Computed values

Calculations on C2N3Nb6O (space group Cm) with hybrid DFT (HSE06) yield a formation energy of -1.14 eV/atom.
Calculations on BaGa2Pd3 (space group P6/mmm) with DFT (r2SCAN) yield a resistivity times mean free path, ρλ (along c) of 9.381 10⁻¹⁶ Ω m².
Calculations on Cu3Zn5 (space group Cmmm) with hybrid DFT (HSE06) yield a theoretical band gap of 0.00 eV.
With DFT (r2SCAN), we obtain for Ge2Ni2STe3 (space group R3m) a theoretical band gap of 0.00 eV.
With hybrid DFT (HSE06), we obtain for TiNb2Al2 (space group P4/mbm) a theoretical band gap of 0.00 eV.
Calculations on SrAlGaPo4 (space group I222) with DFT (r2SCAN) yield a hole mass (harmonic mean over directions) of 0.208 m_e, a highest zone-centre vibration of the computed cell of 289.2 cm⁻¹ and an energy of mixing from SrAl2Po4 and SrGa2Po4 in the I422 structure of 1.588 meV/atom.
With r2SCAN+rVV10, we obtain for GeSSc2Te3 (space group R3m) a lowest optical phonon at the zone centre (negative if imaginary) of 35.47 cm⁻¹.
With r2SCAN+D3(BJ), we obtain for F3Sn (space group C2/m) (remark: without LO-TO splitting) a highest zone-center phonon of 529 cm-1.
Calculations on AuBaIrNi (space group R3m) with HSE12+SOC yield a density of states within about 0.2 eV of the Fermi level of 0.230 states/eV per atom and a mean Fermi velocity of 7.226 10⁵ m/s.
Calculations on NiPtPd8Bi2 (space group C2/m) with BEEF-vdW yield a volume of 17.0 Å³/atom.
With r2SCAN+rVV10, we obtain for HfS10W4 (space group C2/m) a density of 7.124 g/cm³, a mean distance to the nearest neighbour of 2.430 Å, a lattice constant a of 20.90 Å, a lattice constant b of 3.295 Å, a lattice constant c of 8.476 Å and a β of the conventional cell of 99.57 °.
With PBE0, we obtain for BaMg2S3 (space group P-3m1) a theoretical band gap of 3.27 eV.
With DFT (PBEsol), we obtain for Ca2TaNbO7 (space group Cm) a bulk modulus of 93 GPa.
Calculations on HgO6Ti2Zn (space group R3) (ε = +2.4% along [0001], all other strain components zero) with DFT (r2SCAN) (remark: without LO-TO splitting) yield a highest zone-center phonon of 684 cm-1.
With DFT (r2SCAN), we obtain for CdMgO2 (space group Pmmn) (keeping the MgZnO2 lattice) a mean distance to the nearest neighbour of 2.024 Å and a mean distance from the Cd site to its 6 nearest neighbours of 2.210 Å.
Calculations on BaCa2OP2Sr (space group I4mm) (+1% [001] uniaxial strain) with DFT (PBEsol) yield an energy relative to the unstrained cell of 0.620 meV/atom and a uniaxial stress, positive in tension of 0.815 GPa.